DFT results

Crystal  Space group  System  Functional  Formation energy E_f [eV]
WC-type NbN  -  neutral V_Nb, (0001) biaxial strain ε = -0.8%, 36-atom cell, N-rich limit  MACE-MPA-0 (machine-learned potential)  0.3
CsAuSe  Cmcm  neutral V_Cs, pure-element reservoirs, 24-atom supercell  PET-OMat-S (machine-learned potential)  2.4